[PBEsol] Mg2Cd4TeSSe4 [C2/m] (remark: doubtful: the cell and its end members may not have kept one structure): energy of mixing ΔE_mix (reference states: MgCd2SSe2 and MgCd2TeSe2, both in space group Immm) = 2.712 meV/atom